Relaxed structures from a DFT study of Si on Hf's site next to a vacancy of O in HfO2 (Pca21); on the O site with 4 Hf at a mean 2.18 Å

They can include metastable forms, forms that only their symmetry keeps from distorting, and reference structures, such as a clean host or a free molecule. Many lattices were held, and may come from another functional. Learned potentials proposed many of the starting structures, and made any amorphous part.

A supercell with the defect (47 Hf, 95 O and 1 Si atoms, charge +1, net moment 1 μB), relaxed in HSE06:
143
Lattice="-5.2461 -10.0602 5.0588 -5.2461 5.0301 -10.1176 5.2461 -5.0301 -10.1176" pbc="T T T"
Hf -0.14 -1.07 -17.867
O -1.385 0.207 -16.594
O -1.417 -4.837 -16.439
O -0.698 -2.149 -15.97
Hf -2.453 -6.184 -15.154
Hf 0.141 -3.823 -15.198
Hf -2.421 -1.164 -15.235
Si -4.941 -8.696 -15.085
O -1.214 0.188 -13.983
O -3.824 -5.219 -13.892
O -1.214 -4.844 -13.916
O -3.827 -0.201 -13.926
O -4.586 -7.927 -13.512
O -1.907 -7.204 -13.369
O -4.535 -2.86 -13.365
O 0.705 -2.855 -13.37
O -1.901 -2.174 -13.418
Hf -2.765 -8.904 -12.68
Hf 2.4 -3.836 -12.676
Hf -0.188 -1.157 -12.665
Hf -2.811 1.169 -12.679
Hf -5.397 -6.224 -12.634
Hf -0.175 -6.202 -12.644
Hf -2.793 -3.838 -12.637
O -4.02 -10.246 -11.452
O -1.405 -9.873 -11.372
O -4.034 -5.207 -11.373
O 1.216 -5.213 -11.384
O -1.41 -4.841 -11.381
O -4.033 -0.15 -11.381
O -1.419 0.19 -11.405
O -3.357 -7.859 -10.927
O -0.707 -2.172 -10.86
O -3.395 2.285 -10.935
O -5.958 -7.207 -10.843
O -0.71 -7.2 -10.839
O 1.946 -2.908 -10.835
O -3.337 -2.839 -10.848
O -5.961 -2.165 -10.809
Hf -5.053 -8.885 -10.151
Hf -2.439 -11.24 -10.114
Hf 0.17 -8.879 -10.098
Hf -2.455 -6.207 -10.116
Hf 2.756 -6.195 -10.145
Hf -5.085 -3.866 -10.097
Hf 0.159 -3.854 -10.113
Hf -2.452 -1.173 -10.11
Hf -5.084 1.191 -10.122
O 4.229 -4.725 -9.258
O -3.833 -10.242 -8.885
O 1.445 -5.173 -8.852
O -3.843 -0.161 -8.864
O -1.197 -9.88 -8.83
O -3.831 -5.218 -8.842
O -6.455 -4.848 -8.832
O -1.206 -4.848 -8.848
O -6.455 0.21 -8.843
O -1.209 0.185 -8.841
O -4.485 2.236 -8.369
O -1.918 -12.215 -8.283
O -4.52 -7.891 -8.335
O 0.735 -7.855 -8.319
O -7.146 -7.229 -8.332
O -1.908 -7.227 -8.329
O 3.354 -7.119 -8.336
O -4.544 -2.848 -8.309
O 0.688 -2.831 -8.325
O -7.205 -2.171 -8.258
O -1.926 -2.17 -8.309
Hf -0.161 -11.249 -7.559
Hf -2.788 -8.91 -7.579
Hf 2.468 -8.842 -7.586
Hf -5.442 -6.225 -7.58
Hf -0.181 -6.205 -7.578
Hf -2.813 -3.854 -7.575
Hf 2.413 -3.798 -7.576
Hf -5.442 -1.182 -7.582
Hf -0.184 -1.171 -7.56
Hf -2.809 1.147 -7.553
Hf -8.149 -3.821 -7.48
O -4.028 -10.276 -6.338
O 1.217 -10.256 -6.307
O -1.401 -9.978 -6.294
O -4.093 -5.203 -6.311
O 1.205 -5.209 -6.328
O -6.822 -4.935 -6.296
O -1.441 -4.864 -6.314
O -4.061 -0.178 -6.333
O -1.419 0.183 -6.277
O -3.317 -7.91 -5.791
O 1.917 -7.885 -5.785
O -5.933 -7.245 -5.763
O -0.717 -7.237 -5.802
O 1.905 -2.853 -5.784
O -3.354 -2.847 -5.778
O -6.003 -2.214 -5.801
O -0.725 -2.183 -5.784
O -3.326 2.161 -5.763
O -0.651 -12.472 -5.711
O -8.647 -2.883 -5.628
Hf -5.044 -8.926 -5.053
Hf -2.422 -11.305 -5.022
Hf 0.178 -8.892 -5.036
Hf -2.454 -6.225 -5.04
Hf -5.084 -3.851 -5.029
Hf 0.16 -3.863 -5.043
Hf -2.467 -1.19 -5.031
Hf -7.634 -6.302 -4.945
O -9.026 -5.156 -3.9
O -3.813 -10.27 -3.794
O -1.184 -9.901 -3.781
O -3.813 -5.225 -3.777
O -6.405 -4.875 -3.761
O -1.203 -4.868 -3.785
O -3.855 -0.188 -3.804
O -1.23 0.226 -3.68
O -4.514 -7.903 -3.258
O -1.897 -7.226 -3.253
O -4.53 -2.855 -3.26
O 0.701 -2.859 -3.271
O -1.907 -2.192 -3.276
O -1.924 -12.207 -3.205
O -7.119 -7.231 -3.2
Hf -2.783 -8.905 -2.517
Hf -5.365 -6.226 -2.487
Hf -0.167 -6.212 -2.508
Hf -2.786 -3.863 -2.518
Hf -0.195 -1.187 -2.489
O -1.403 -9.879 -1.253
O -1.411 -4.84 -1.251
O -4.036 -10.251 -1.228
O -4.024 -5.218 -1.239
O -3.338 -7.887 -0.734
O -5.946 -7.213 -0.7
O -3.339 -2.857 -0.734
O -0.744 -2.134 -0.733
Hf -2.444 -11.221 0.033
Hf -5.069 -8.885 0.039
Hf -2.465 -6.214 0.032
O -3.828 -5.185 1.288
O -3.831 -10.26 1.358
O -4.518 -7.824 1.748
O -4.611 -9.8 3.809
